the reaction cyclo[C(CH2CH3)(SiCl2)CHCHCHCH]* → cyclo[C(CH2CH3)(SiCl)CHCHCHCH]* + Cl* on Ni-terminated δ-Ni2Si(100) (axes b < a < c)
functional: RPBE//rev-vdW-DF2
remark: not checked against measurements
ΔE_rxn (species adsorbed separately): 0.00 eV

cubic Rh (Fm-3m), freestanding 1.75-nm-thick (110)-oriented thin film, thickness of 13 atomic planes
functional: r²SCAN
remark: not checked against measurements; magnetic here, unlike the bulk, perhaps spuriously
E − E_bulk per atom at 0 K: 0.254 eV per atom
excess energy normalized by the nominal surface area at 0 K: 2.58 J/m²

GaN, complex of a gallium vacancy defect and substitutional tin on the gallium site (v_Ga–Sn_Ga), total magnetic moment 3 μB for q = +1 and 2 μB for q = 0
functional: HISS
remark: the spin is unsure; such barriers missed their lab check, and real ones can be far lower
activation barrier for capture of an electron at charge +1, Marcus model: 1.32 eV
Marcus barrier height for hole trapping at the defect with charge 0: 0.12 eV

breaking of the Si-Ge bond in a cluster model of SiGe, Si(SiH3)2(OH)-GeH3, on reaction with HF2⁻ in the aqueous phase, explicit solvation by 3 further H2O, 1 mol dm⁻³ etchant, by an associative mechanism
functional: r2SCAN-D4/SMD//B3LYP-D4
remark: this method missed its lab check; in ωB97M-V/SMD it lies below a neighboring minimum, so is no barrier from that side
ΔG(TS3, H transfer) vs. separated reactants at 25 °C: 31.1 kJ/mol

initially bare TiN(100), after replacing 5.6 N per nm² by 3 Cl each, removal of one surface atom as TiCl2(g), 0.71 nm² cell
functional: r2SCAN+rVV10
remark: not checked against measurements; a rebuilt layer, which a real surface needn't reach; an upper bound
energy of removal at the most favourable site found, using surface ligands where any are needed: 3.15 eV

gaseous InCl3(PH3), name: trichloro(phosphine)indium
functional: binary-encounter-Bethe (BEB) theory on Hartree-Fock orbitals with an ωB97M-V threshold
remark: not checked against measurements
total ionisation cross section σ_ion for 100 eV electrons: 16.4 Å²
total ionisation cross section σ_ion for 200 eV electrons: 12.9 Å²
total ionisation cross section σ_ion for 500 eV electrons: 7.56 Å²
total ionisation cross section σ_ion for 1000 eV electrons: 4.60 Å²

fourth transition state in the aqueous cleavage of the Hf-O bond of Hf(OH)3-OHf(OH)3 (a cluster model of HfO2) by HF2⁻, 1 further explicit water, etchant at 1 mol/L, a path on which the metal first binds the new group; at this point: Hf-O breaks
functional: ωB97M-V/SMD//B3LYP-D4
Wiberg index of the scissile Hf–O bond to the leaving group: 0.05
intrinsic atomic orbital (IAO) charge on the Hf center: 1.81 e
intrinsic atomic orbital (IAO) charge of the departing oxygen: -0.86 e

(010) surface of MnP-type RhSi after random deposition of 7.8 O atoms per nm² and annealing, 2-sample average, 142 Å² lateral cell
functional: r²SCAN
remark: not checked against measurements
k∥-conserving fraction of electron reflection: 0.58
electron interband reflection coefficient: 0.57

Cl/Si(001)-(2×1) with ε∥ = +3.0%, reaction Ge (second layer) + Si (top layer) → Ge (top layer) + Si (second layer) (direct exchange between the top two layers; the two bonded atoms swap places directly, with no adatom or vacancy to help), lateral cell area of 2.51 nm²
functional: HSE06-D3(BJ)//r2SCAN+rVV10
remark: not checked against measurements
activation energy: 3.68 eV
ΔE‡_rev: 3.34 eV

hexagonal ZnBaGe (P63/mmc), r2SCAN lattice parameters and atomic positions
functional: HSE
average Fermi velocity: 5.18 ×10⁵ m/s

an O vacancy near the interface of Si4O5N2 on Si(001), 0.3 Å into the amorphous Si4O5N2 from interface 1, total charge 0, reaction: Si-Si + HF → Si-F + H-Si
functional: HSE
remark: one path at one site in one model; the reactants have a lower arrangement; not checked against measurements
E_a,fwd: 0.47 eV
ΔE_rxn: -2.30 eV

amorphous InGaZnO4 quenched at 3 K/ps, O atom (bonded to 3 In and 1 Ga; 2.52 Å from the defect) at an O vacancy holding one H (charge -1; as H on metal; the missing O was bonded to 2 In, 1 Ga and 1 Zn; nearest metals In at 1.3 Å, In at 2.1 Å, Ga at 2.3 Å, Zn at 2.7 Å and Ga at 3.4 Å)
functional: r²SCAN
remark: not checked against measurements; a learned potential made the glass; metals trap two of the electrons, and in HSE06 such forms are almost never as stable as charge +1; without the cell's charged background, about 0.2 eV higher per unit of positive charge; with the core hole its sign may differ
initial-state O 1s core-level binding energy shift relative to the O average in the defect-free film: 0.71 eV
O 1s binding energy shift without final-state effects, relative to the same atom in the absence of the defect: 0.30 eV

[LaCl2(H2O)7]⁺(aq), capped square antiprismatic, singlet
functional: ωB97M-V/SMD//B3LYP-D4 with 12 explicit outer waters
remark: a species often fell apart among outer waters
Σq_IAO(outer H2O): 0.28 e

α-quartz SiO2, complex of hydrogen at an interstitial site and fluorine at an interstitial site (H_i–F_i), charge +1, spin 1/2, about C1 symmetry, nucleus: Si with 4 O at 1.59 to 1.69 Å, 1.69 Å from the atom with the most spin
functional: r2SCAN on HSE06 geometries
remark: HSE06, which gave the structure, may spread the hole too far; the isotropic part lacks core polarization
²⁹Si Fermi contact term: 23.5 MHz
anisotropic ²⁹Si hyperfine constant b (A∥ = a + 2b): -0.56 MHz

clean Si(111)-(2×2) adatom reconstruction, reaction SiH2Cl2(g) → SiHCl2* + H* (dissociative adsorption; SiHCl2 goes to the Si adatom and H to the Si rest atom) at an adatom and the nearest rest atom (bare Si and bare Si), lateral cell area of 1.54 nm²
functional: RPBE//r2SCAN+rVV10
remark: r2SCAN+rVV10 missed its lab check on barriers
E_a (relative to the adsorbed state): 0.65 eV
TS energy vs. separated reactants: 0.84 eV
ΔE‡_rev: 2.23 eV
maximum uphill energy along the reaction pathway, from any state to any later one: 0.84 eV

third intermediate in the aqueous cleavage of the Si-O bond of SiF3-OB(OH)2 (a cluster model of borosilicate glass) by acid hydrolysis with H3O⁺, 3 further explicit waters, etchant at 1 mol/L, associative path; at this point: adduct
functional: ωB97M-V/SMD//B3LYP-D4
Wiberg index of the scissile Si–O bond to the leaving group: 0.40
intrinsic atomic orbital (IAO) charge on the Si center: 2.00 e
intrinsic atomic orbital (IAO) charge of the departing oxygen: -0.72 e